First-principles data

## CaCd2Zn3 (space group Cmmm)
r²SCAN results
bulk modulus K: 62 GPa

## CaPbO3 (space group Pnma)
r²SCAN results
remark: no self-trapped carrier was found
electron self-trapping energy: 0.00 eV

## N2H8ThW6S20Br8Cl6 (space group P-1), (001) surface
HSE06, as a correction to r²SCAN+rVV10 results
HSE06 depth of the valence band maximum below the vacuum level: 5.23 eV
electron affinity χ calculated with HSE06: 2.19 eV

## NaCrF6 (space group P42/mcm)
r²SCAN+U+rVV10 results
remark: the magnetic order is undecided
maximum atomic magnetic moment μ_max: 0.87 μ_B
magnetization: 0.00 T
energy gain of the FM state over the most stable alternative spin configuration: -1 meV per magnetic atom

## RbNdO2 (space group R-3m)
r²SCAN results
E_form: -2.79 eV per atom

## ordered Mg0.2Zn0.8O (space group P21)
r²SCAN+rVV10 results
E_form: -1.92 eV per atom

## Ti3WN4 (space group I-43m)
r²SCAN results
bulk modulus K: 308 GPa

## Nb4P2S21 (space group C2)
r²SCAN+rVV10 results
mass density: 2.95 g/cc
decomposition energy (negative if stable): 0 meV/atom
cohesive energy: 4.32 eV per atom

## HgZnSeS (space group R3m), P at the S position
r²SCAN+rVV10, against HSE06's band edges results
trap depth of the deepest defect level, relative to the nearest band edge: 0.39 eV
donor ionization energy: 0.84 eV
dopant acceptor level above the VBM: 0.39 eV

## MnTiO4 (space group P42/m)
r²SCAN+U results
calculated E_gap: 2.21 eV

## NiAs-type PtBi, (10-10) surface
RPBE results
energy of hydrogen adsorption with the revised Perdew–Burke–Ernzerhof (RPBE) functional: -0.31 eV

## cation-ordered rock salt Li3NbO4, (100) surface
r²SCAN results
surface energy: 0.70 J/m^2

## KCuS (space group Cmcm)
r²SCAN+rVV10 results
modulus of rigidity (G): 11 GPa
elastic modulus: 29 GPa

## KH2S3 (space group P1)
HSE06 results
calculated minimum vertical gap between the valence and conduction bands: 3.11 eV

## Ni2Ge (space group P21/m)
r²SCAN results
mass density: 8.78 g/cc
cohesive energy: 4.63 eV per atom
DOS(E_F): 0.354 per eV per atom

## KVTeO6 (space group P-31c), (0001) surface
r²SCAN results
remark: may be polar
surface energy: 0.79 J/m^2

## LiFeGeO4 (space group Pnma), ion: Li, by: vacancy, directions: 1
a search for hops corrected in HSE06 (with a learned potential, which alone relaxed some or all structures) results
Li vacancy migration barrier along the lowest-energy path (HSE06): 0.15 eV

## Fe4BeSbAs (space group P4/mbm)
r²SCAN results
magnetization M: 1.41 μB per atom

## Ga2Al2Ge3SiSe4 (space group R3m)
HSE06 results
calculated E_gap: 1.34 eV

## Li2HfN2 (space group P-3m1)
HSE06 results
calculated E_gap: 2.94 eV

## SmAgS2 (space group I41md)
r²SCAN results
remark: 4f moments left out
magnetization M: 0.00 μB per atom

## PdSn4Te4 (space group R3m)
r²SCAN+rVV10 results
E_form: -0.08 eV per atom

## Cu2BeGeTe4 (space group I-4)
HSEsol results
calculated E_gap: 0.77 eV

## TlGe52Bi (space group R3m)
r²SCANh results
magnetization M: 0.00 μB per atom